vdW-DF2 predicts that SiH3(NiPr2) adsorbed on bare Mo(110) (coverage 0.89 per nm², intact) (remark: at best metastable, as a reacted form is lower in r2SCAN+rVV10) has a shortest bond from adsorbate Si to surface Mo of 2.63 Å.